| Compound | System | Functional | Remark | Result |
|---|---|---|---|---|
| amorphous indium gallium zinc oxide with an atomic ratio of In:Ga:Zn = 4:1:1 | O atom (bonded to 2 In, 1 Ga and 1 Zn; 3.64 Å from the defect) at an O vacancy holding one H (charge +1; as H on metal; the missing O was bonded to 2 In and 1 Ga; nearest metals Ga at 1.7 Å, In at 2.4 Å, In at 2.6 Å, In at 3.3 Å and In at 3.6 Å) | HSE06 on r²SCAN geometries | such values missed their lab check; a learned potential made the glass | ¹⁷O NMR quadrupolar coupling parameter C_Q -1.92 MHz |
| GaAs | complex formed by gallium-site beryllium and arsenic on the gallium site, charge +1, Cs symmetry, local vibrational mode: the 3rd highest of 3 | PBEsol at r²SCAN's lattice | - | ω_harm (64-site cell, 1 k-point) 417 1/cm |
| AlN(000-1) surface with hydrogen adatoms | reaction Mg(C5H5)2(g) + H* → MgC5H5* + C5H6(g) (exchange with a surface group; the molecule's C atom bonds to the surface group's H atom, and the rest of the molecule stays on the surface) at a surface N atom, 0.75 ML H coverage, 1.00 nm² surface cell | transition-state theory on rev-vdW-DF2//r²SCAN+rVV10 | not checked against measurements; crowded by its periodic images | lg(k/s⁻¹), adsorbed state → TS, at 1100 °C 9.3; lg(k/s⁻¹), adsorbed state → TS, at 1350 °C 10.0; lg(k/s⁻¹), adsorbed state → TS, at 1600 °C 10.4 |
| pristine (001) facet of monoclinic-phase ZrO2 | etch step (*Cl)3(*O)(*OH)ZrCl → the surface without it + ZrCl4(g) (ZrCl4 leaving; once the site has reacted with 4 HCl), cell area 1.07 nm² | r²SCAN+rVV10 | the saddle covers only part of the step; the surface is metastable, as it has a lower form | zero-point energy correction to the activation energy -0.01 eV |
| Cl diffusion along the coincidence interface of Mo(110) with bcc Ta(110) | matched at 9:8 surface cells, rotated by 19.5°, Ta strained by 1.1% and 1.1% | RPBE | the same calculation in r2SCAN missed its lab check; an idealized interface; metastable, as the host can rebuild around the defect; the defect probably lies lower away from the interface; an atom of the conductor has entered the other material | Cl interstitial(cy) migration barrier along [-111] 0.54 eV; Cl interstitial(cy) migration barrier along [1-12] 0.54 eV |
| gas-phase reaction Ru(C2H5)Cp(CO)2 + Si(CH3)(OSiH3)3 → Ru(C2H5)(CH3)(CO)2 + Si(OSiH3)3(cyclo[CHCHCHCHCH]) | second reactant: a molecular model of a methyl; surface modeled: a low-k organosilicate | ωB97X-D3(BJ) | another of the model's groups binds in the highest saddle, which may lie too low | Δ‡S at 298 K and 1 bar (singlet PES, referenced to separated reactants) -233.1 J/(mol K); ΔZPE‡ (singlet, relative to separated reactants) 3.6 kJ/mol |
| the gas-phase abstraction ReCl5 + SiCl3 → ReCl4 + SiCl4 | - | ωB97X-D3(BJ) | - | q_Re (Hirshfeld, product 1) 0.44 e; interatomic distance R(Si-Cl) of the newly created bond in the second product 2.02 Å; Mayer bond order of the second product's new silicon–chlorine bond 1.25; Hirshfeld partial charge q(Si) in the second product 0.34 e |
| MgO | magnesium-site lead, [defect] = 1×10²⁰ cm⁻³, q = +2, ignoring scattering from mobile carriers | PBEsol (partly with r²SCAN force constants) + T-matrix and Boltzmann transport | the same calculation in r2SCAN missed its lab check on dopants that give free carriers; the defect's scattering is probably a little low | 300 K lattice thermal conductivity with phonon MFPs boundary-limited to 20 nm 15.6 W/(m K); 300 K lattice thermal conductivity with phonon MFPs boundary-limited to 100 nm 22.8 W/(m K); 300 K lattice thermal conductivity with phonon MFPs boundary-limited to 1000 nm 28.3 W/(m K) |